First-principles data

Q: What does LDA give for YSc5N6 [C2/m] (remark: without LO-TO splitting)?
A: The top zone-centre optical mode is 653 cm-1.

Task: estimate the BLYP result for trigonal Cd$_3$SeTe$_2$ [P31m].
Answer: formation enthalpy -0.58 eV per atom